Computed values

| compound | space group | case | theory | remark | result |
|---|---|---|---|---|---|
| one argon atom introduced into the amorphous Ti₃₇Al₂₇C₃₆ structure | - | in one cell, at the most stable site, with nearby atoms Al 2.62, Ti 2.66, Ti 2.72, Ti 2.80, C 2.81, C 2.97, C 2.97 Å away | r²SCAN | a most stable site has a host atom moved to another place, and a lower one may have been missed; a learned potential made the glass | vibrational frequency of Ar in the fixed host (lowest of three modes) 153 cm⁻¹; vibrational frequency of Ar in the fixed host (middle of three modes) 178 cm⁻¹; vibrational frequency of Ar in the fixed host (highest of three modes) 231 cm⁻¹ |
| 4H-silicon carbide | - | vanadium atom occupying a silicon lattice site adjacent to the carbon self-interstitial, 4H polytype, charge +2, Cs symmetry, local vibrational mode: the highest of 3 found about its light atoms | r²SCAN | further local modes may be missing | isotope shift of the harmonic wavenumber (¹³C in place of ¹²C at the defect's C) -35.1 cm-1; isotope shift of the harmonic wavenumber (¹³C in place of ¹²C at a C 1.44 Å from the defect's C) -10.6 cm-1 |
| cubic boron arsenide | - | Hᵢ center, net spin 1 μB at charge 0 and 0 μB at charge -1, in a metastable form at charge 0 | r²SCAN | from an extrapolated curve; such values missed their lab check | relaxation energy (charge 0, from the geometry of charge -1) 0.21 eV; Huang Rhys factor (charge 0, from the geometry of charge -1) 7.5 |
| m-hafnium oxide | - | Re_Hf center, charge +2, spin 1/2, about C1 symmetry | PBEsol on HSE06 geometries | - | net spin on all the Hf atoms 0.03 electrons; net spin on all the O atoms 0.29 electrons; net spin on all the Re atoms 0.68 electrons |
| reaction of the OH⁻ anion with SiF₃–OSi(OH)₃ (model compound for SiO₂) that cleaves the Si–O linkage in water | - | no further explicit waters, etchant at 1 mol/L, associative path | ωB97M-V/SMD//B3LYP-D4 | this method missed its lab check; with so few waters the barrier may be far off | gas-phase electronic part of the Gibbs energy barrier at 25 °C 81.0 kJ/mol; continuum solvation part of the Gibbs energy barrier at 25 °C 13.4 kJ/mol; zero-point part of the Gibbs energy barrier at 25 °C -5.6 kJ/mol; thermal enthalpy part of the Gibbs energy barrier at 25 °C 0.5 kJ/mol; entropic (-TΔS) part of the Gibbs energy barrier at 25 °C -2.6 kJ/mol |
| amorphous In-Ga-Zn oxide (In:Ga:Zn = 2:1:3) | - | O atom (neighbours Ga at 1.86 Å (which has 4 O), Zn at 2.00 Å (4 O), In at 2.17 Å (6 O), In at 2.57 Å (4 O); 3.58 Å from the defect) at an O vacancy holding one H (charge -1; as H on metal; the missing O was bonded to 1 In and 2 Zn; nearest metals Zn at 1.2 Å, In at 1.8 Å, Zn at 2.0 Å, Zn at 3.2 Å and Zn at 3.3 Å) | r²SCAN | such values missed their lab check; a learned potential made the glass; it may ionize in a larger cell; metals trap two of the electrons, and in HSE06 such forms are almost never as stable as charge +1 | quadrupole coupling C_Q of ¹⁷O 2.25 MHz; field-gradient asymmetry η 0.33 |
| Nb₂O₅ in non-crystalline form | - | one N2 molecule, at one cell's bottleneck, in a ring of 6 Nb and 6 O atoms, centred 2.14 Å from the nearest atom of the undisturbed glass, closest contact N to O 2.55 Å | r2SCAN+rVV10 | a learned potential made the glass; bonds of the glass change | length of the hop over the barrier 7.0 Å; largest net move of an atom of the glass in the hop over the barrier 0.6 Å; barrier of that single hop from its shallower side (at coarser settings) 0.84 eV; barrier of that single hop from its deeper side (at coarser settings) 1.17 eV |
| HfF₄(100) plus one HfF₄ unit | - | reaction Hf* + 4 F* + Ga(NMe2)3(g) → HfF3(NMe2)(g) + GaF(NMe2)2(g) at the added Hf atom (originally bonded to 6 F), 1.52 nm² cell | RPBE//r2SCAN+rVV10 | r2SCAN+rVV10 missed its lab check on which materials etch | overall reaction energy per atom removed 0.14 eV |
| Mn at the Ru(0001)/bcc Ta(110) coincidence interface | - | one solute atom per 0.76 nm², matched at 6:5 surface cells, rotated by 19.5°, Ta strained by 0.2% and -1.8% | r²SCAN | this method missed its lab check; an idealized interface, with no sites tried inside the Ta; the conductor would break within itself first | Rice-Wang change in the work of separation per solute atom (negative if embrittling) (solute on the Ru fracture surface) -0.51 eV; change in the work of separation per area (solute on the Ru fracture surface) -0.11 J/m² |
| inward diffusion of O at the Si/Ti-terminated C54-TiSi₂(131) surface | - | axes a < b < c, the most weakly bound atom of an adsorbed layer of 5.4 O atoms/nm² (4 per cell), with the others left on the surface, from its most stable site up to 2.15 Å deep to that 2.15 to 4.3 Å deep | RPBE on rescaled rev-vdW-DF2 geometries | not checked against measurements; metastable, as a structure with another adatom moved lies lower | overall barrier (without zero-point energy) 0.94 eV |
| clean (111) surface of iridium | - | surface Ir atom (bonded to 9 Ir, and to C of the adsorbate; 0.1 Å above the adsorbate-free surface's top heavy atom; one of 2 alike) beside intact adsorbed CH2, coverage 0.98 per nm² | RPBE ΔSCF on r2SCAN+rVV10 geometries | at best metastable, as a reacted form is lower | core-level Ir 4f7/2 binding energy (from the Fermi level, calibrated to one measured line) 60.52 eV; core-level Ir 4f7/2 binding-energy shift (relative to the substrate's own line) -0.29 eV |
| gas-phase reaction LaCp2(CF3) → LaCp2 + CF3 | - | - | a collision-limit estimate on ωB97M(2)//PBE0-D3(BJ) | not checked against measurements | log10 of an upper bound on the high-pressure rate constant in s⁻¹ (200 °C) -18.5; log10 of an upper bound on the high-pressure rate constant in s⁻¹ (300 °C) -11.9; log10 of an upper bound on the high-pressure rate constant in s⁻¹ (400 °C) -7.2 |
| Ru(0001) with one hcp-bound O atom per four top-layer Ru atoms (2×2 periodicity) | - | F atom (in F5W; bonded to W; F-W 1.87 Å) of the adsorbed product of the step WF6 → WF5* + F*, coverage 0.99 per nm² | RPBE ΔSCF on r2SCAN+rVV10 geometries | not checked against measurements; the product may have lower forms | core-level F 1s binding-energy shift (relative to F bonded to W in gaseous WF6, after adding the adsorbate-free surface's work function) -3.98 eV |
| hydroxylated bixbyite In₂O₃(111) substrate with 3.4 × 10¹⁴ bridging OH groups/cm² | - | O atom (in C2H6InO3; bonded to 2 O) of the adsorbed product of the step O-InMe2* + O3 → O-InMe(CH2-OOOH)* (earlier: InMe3 binds at O-H and loses Me as CH4), coverage 0.56 per nm² | r2SCAN+rVV10 | the product may have lower forms | shortest bond length O-O 1.44 Å; longest bond length O-O 1.46 Å; height above the adsorbate-free surface's top heavy atom 0.4 Å |
| hydroxyl-covered (0001) face of hexagonal La₂O₃ with an areal density of 10.0 OH nm⁻² | - | reaction O-Ta(NtBu)(NEt2)2* + H2O → O-Ta(NtBu)(NEt2)(OH)* + HNEt2 (co-reactant's ligand exchange; following O-H* + Ta(NtBu)(NEt2)3 → O-Ta(NtBu)(NEt2)2* + HNEt2; the grafted Ta is bonded to one O and one OH of the surface), 1.20 nm² cell | r2SCAN+rVV10 | not checked against measurements | adsorption energy before reaction (negative if bound) -0.85 eV; reaction energy (from the separated reactants to the separated products) -0.45 eV; reaction energy (from the separated reactants to the separated products, at the best site found) -0.59 eV; reaction energy (from the separated reactants to the adsorbed products, before desorption) -0.96 eV; desorption energy of the gaseous product 0.52 eV |
| bare β-Si3N4(0001) | - | C atom (in C6H14NSi; bonded to 3 H and C; one of 2 alike) of reacted SiH3(NiPr2) (split into C6H14NSi (on N and Si), H (on Si) and 2 × H (on N)), coverage 0.67 per nm² | PBEsol ΔSCF on r2SCAN+rVV10 geometries | its lab check passed, but had no case like this; the surface is metastable, as it has a lower form; other products may be lower | core-level C 1s binding energy (from the vacuum level of the adsorbate-free surface, calibrated to one measured line) 290.08 eV |
| α-cristobalite SiO₂ (101) with silanol number αOH = 4.9 nm⁻² (single silanols) | - | C atom (in C3H7O2V; bonded to 3 H and C; one of 2 alike) of the adsorbed product of the step O-VO(OiPr)2* + H → O-VO(OiPr)* + iPrOH (earlier: VO(OiPr)3 binds at O-H and loses OiPr as iPrOH), coverage 0.61 per nm² | HSE06 ΔSCF on r2SCAN+rVV10 geometries | not checked against measurements; the product may have lower forms | core-level C 1s binding-energy shift (relative to C bonded to 3 H and C in gaseous VO(OiPr)3) -0.39 eV |
| c-silicon | - | Se_Si-Sn_Si associate, in its lowest form at each charge | DD-r2SCAN | - | lowest principal value of the elastic dipole (positive if it expands the crystal) (charge 0) 5.8 eV; middle principal value of the elastic dipole (positive if it expands the crystal) (charge 0) 10.9 eV; highest principal value of the elastic dipole (positive if it expands the crystal) (charge 0) 10.9 eV |
| the gas-phase protolysis Rh(hfac)(CO)2 + CH3CH(CH3)OH → Rh(CH3CH(CH3)O)(CO)2 + Hhfac | - | Hhfac: hexafluoroacetylacetone (enol), hfac: hexafluoroacetylacetonate | PW6B95-D3(BJ)//ωB97X-D3(BJ) | the same calculation in ωB97M-V missed its lab check on transition metals' reaction enthalpies | reaction enthalpy at 298 K 130.5 kJ/mol |
| bare α-Al2O3(0001) | - | ordered monolayer of the carboxylic acid C12H25NO2 (R-COOH → RCOO* + H*, R = 11-aminoundecyl, H* on a surface anion), 3.41 molecules per nm², 2 per cell | r2SCAN+rVV10 on rev-vdW-DF2 geometries | this kind of calculation missed its lab check; such changes were mostly too negative | change in work function on coating (the step in the vacuum level, with no band bending) -1.38 eV |
| amorphous oxide of In and Ga in the atomic ratio 1:2 | - | Ga atom (neighbours O at 1.80, 1.83 and 1.85 Å; H at 1.70 Å; nearest metal Ga at 3.03 Å; 1.7 Å from the defect) at an O vacancy holding one H (charge +1; as H on metal; the missing O was bonded to 1 In and 3 Ga; nearest metals Ga at 1.9 Å, Ga at 1.9 Å, Ga at 2.4 Å, In at 2.7 Å and Ga at 3.2 Å) | r²SCAN | such values missed their lab check; a learned potential made the glass | quadrupole coupling C_Q of ⁷¹Ga 16.9 MHz; field-gradient asymmetry η 0.10 |
| iron cluster (n = 5) on a bare AlN(101̄0) substrate | - | lowest form found, unreacted with the surface | PBEsol | the same calculation in r2SCAN+rVV10 missed its lab check | binding energy per atom against isolated adatoms (positive if bound) 1.21 eV; energy to detach one atom as an isolated adatom 1.81 eV; energy per atom relative to the bulk metal 1.49 eV; binding energy per atom against free atoms (positive if bound) 4.16 eV; energy to split into adsorbed clusters of 3 and 2 atoms 1.96 eV |
| niobium nitride | P6̄m2 | Gaᵢ center | PBEsol on r2SCAN geometries | not checked against measurements | solution energy (against bulk Ga) 9.54 eV |
| otherwise uncovered (101̄0) surface of InN | - | reaction H2(g) + C2H5* → H* + C2H6(g) (exchange with a surface group; the molecule's H atom bonds to the surface group's C atom, and the rest of the molecule stays on the surface) at a surface In atom, a neighbouring N bears H, 1.61 nm² cell | rev-vdW-DF2//r2SCAN+rVV10 | not checked against measurements | activation barrier (from the adsorbed state) 1.10 eV; transition-state energy (relative to the separated reactants) 1.00 eV; reverse barrier (from the adsorbed products) 1.13 eV; overall barrier (largest rise from any state to a later one, desorption included) 1.10 eV |